the (1 1 0) chalcopyrite MgSnP2 surface (6.3 Å slab) was studied in revTPSS (remark: doubtful: it includes the strain energy of another functional's geometry), where its surface energy equals 0.73 J/m2.
Within HSE06@PBE, the (11-20) facet of cesium rubidium iodide CsRbI2 (R-3m) (5.4 Å slab) is found to have an E_vac − E_VBM of 6.11 eV.
Within SevenNet-0 (machine-learned potential), Nb2W3 intermetallic (C2/m) is found to have an average volume per atom of 16.9 Å³ per atom.
A substitutional P impurity at the S site (site 1 of 4) in WSSe (P3m1) (substitution level 1/16) was studied in PBE+D3(BJ), where its unit cell dimension a equals 3.221 Å, its unit-cell edge length c equals 24.71 Å, its mean dopant–neighbour distance over the 3 closest atoms equals 2.430 Å and its relative change in volume per atom equals -0.432 %.
A neutral Zr vacancy defect in NaCl-type ZrP (32-atom simulation cell, P-rich chemical potentials) was studied in BLYP (remark: doubtful: it includes the strain energy of another functional's geometry), where its defect formation enthalpy ΔHf equals -0.50 eV.
A substitutional Fe impurity at the Ti site in zirconium titanium nitride ZrTiN2 (R-3m) (substitution level 1/7) was studied in MACE-MPA-0 (machine-learned potential), where its substitutional energy equals 3.71 eV.
A 2D sheet of CdGeBr6 (R3) (2 layers thick) was studied in r²SCAN+D3(BJ), where its electron affinity equals 5.42 eV.
A substitutional N impurity at the O site (5-fold site) in titanium oxide Ti4O5 (I4/m) (substitution level 1/20) was studied in SevenNet-0 (machine-learned potential), where its substitutional energy equals 1.87 eV.
Within r2SCAN, the (10-10) facet of chromium fluoride CrF3 (R-3c) (5.7 Å slab) (remark: doubtful: it includes the strain energy of another functional's geometry) is found to have a surface energy of 1.39 J/m2.
Within HSE06, a sheet of H2NiO2 (P-3m1) (3 layers) is found to have a maximum atom-resolved spin moment of 1.728 Bohr magnetons.
A 2D sheet of tungsten molybdenum telluride WMoTe4 (Cm) (2 layers thick) was studied in rVV10 (remark: doubtful), where its E_vac − E_VBM equals 4.93 eV.
Within PBEsol, the scandium yttrium aluminum nitride Sc3YAl2N6 (Cm) is found to have a calculated largest gap near EF of 2.020 eV and a calculated ε(lowest unoccupied) − ε(highest occupied) of 2.020 eV.
the (11-20) wurtzite GaP surface (7.7 Å slab) was studied in PBEsol, where its average nearest-neighbour interatomic distance equals 2.317 Å, its distance between the top and bottom atomic planes of the slab equals 6.120 Å and its minimum distance between any two atoms equals 2.295 Å.
Within PET-OMAD-S (machine-learned potential), Cd2As3P (C2) is found to have a formation energy per atom of -0.05 eV atom⁻¹.
Cd4Zn4S6TeSe (Fmm2) was studied in PBE, where its crystallographic density Dx equals 4.698 g/cm3, its average nearest-neighbour interatomic distance equals 2.458 Å, its unit cell dimension a equals 8.146 Å, its b equals 8.224 Å, its unit-cell edge length c equals 23.43 Å and its average bond length from Se to its 4 closest atoms equals 2.575 Å.
The (110) surface of beta-HgS (F-43m) (10.4 Å film) was studied in PBEsol+D3(BJ), where its electron affinity equals 5.04 eV.